Simulation summary

Within DFT-PBE, a Pb-for-As substitution in Tl₂As₂SnS₆ in P3̄ (sublattice concentration 1/6) is found to have a total spin magnetic moment of the cell of 0.999 μ_B and a largest atomic spin magnetic moment of 0.065 μ_B.